DFT results

Crystal  Symmetry  System  Functional  Remark  Result
clean TiN(100)  -  bis(ethylcyclopentadienyl)ruthenium adsorbed on a full inhibitor layer of bis(dimethylamino)dimethylsilane (bound by SiMe2(NMe2)2 → SiC4H12N* + C2H6N*; 1.1 per nm²), slab cell with a surface area of 1.78 nm²  transition-state theory on optB88-vdW//r2SCAN+rVV10  not checked against measurements; with estimated vibrations  Arrhenius activation energy of molecular desorption (250 °C) 0.80 eV; log10 of the rate constant of molecular desorption in s⁻¹ (150 °C) 8.7; log10 of the rate constant of molecular desorption in s⁻¹ (250 °C) 10.5; log10 of the rate constant of molecular desorption in s⁻¹ (350 °C) 11.8
gaseous Pt(CO)2(CNMe)  -  name: dicarbonyl(methyl isocyanide)platinum  PBE0-D3(BJ)//ωB97X-D3(BJ)  not checked against measurements  vertical ionization energy 8.27 eV; adiabatic ionization energy 7.47 eV; vertical electron affinity 0.50 eV; adiabatic electron affinity 0.91 eV; anion vertical detachment energy 1.43 eV
zinc-blende GaAs  F-43m  P on Ga's site, charge +2  DFT (PBEsol)  -  on-site force constant of P (in any direction) 10.5 eV/Å²
gaseous WO2Cl  -  10 Pa diluted in 100 Pa N2  unimolecular rate theory on r2SCAN-D4//PBE0-D3(BJ)  the same calculation in ωB97M-V missed its lab check on main-group rates  log10 of an upper bound on the total one-step unimolecular decomposition rate in s⁻¹ (100 °C) -53.3; log10 of an upper bound on the total one-step unimolecular decomposition rate in s⁻¹ (200 °C) -39.3; log10 of an upper bound on the total one-step unimolecular decomposition rate in s⁻¹ (300 °C) -30.3; log10 of an upper bound on the total one-step unimolecular decomposition rate in s⁻¹ (400 °C) -24.0
one As atom filling a single Ni vacancy 4.0 Å beneath the Ni/Si-terminated (111) facet of NiSi  -  shortest axis b, longest axis c  r2SCAN+rVV10 on rescaled rev-vdW-DF2 geometries  the same calculation in rev-vdW-DF2 missed its lab check on pure metals; metastable, as a structure with a displaced host atom lies over 1 eV lower  substitution energy (As taken from gaseous AsH3 minus 3/2 H2, Ni returned to ferromagnetic solid Ni) 2.86 eV
amorphous multicomponent oxide with In, Ga and Zn cations in a mole ratio of 1:1:4  -  Zn atom (bonded to 5 O; to 4 O without the defect; 3.61 Å from the defect) at interstitial H (charge -1; as a hydroxyl; nearest metals Ga at 2.5 Å, Zn at 2.7 Å, In at 2.8 Å, Ga at 3.4 Å and Zn at 3.6 Å)  LAK on r2SCAN geometries  such values missed their lab check; a learned potential made the glass; metals trap two of the electrons, and in HSE06 such forms are almost never as stable as charge +1; includes a lasting rearrangement of the glass  quadrupole coupling C_Q of ⁶⁷Zn 28.0 MHz
gaseous SiI4  -  -  PBE0-D3(BJ)  -  Si-I distance 2.43 Å
F on O's site in amorphous InGaZnO4  -  at an O site originally bonded to Zn at 1.97 Å, In at 2.06 Å, In at 2.20 Å, In at 2.21 Å  HSE06 hybrid DFT  a learned potential made the glass; not checked against measurements; one site in one model  reaction energy of filling the O vacancy (negative if favourable) (from ½F2, charge 0 when empty and +1 when filled, Fermi level at the conduction band minimum) -3.48 eV; reaction energy of filling the O vacancy (negative if favourable) (from ½F2, charge +2 when empty and +1 when filled, Fermi level at the conduction band minimum) -3.94 eV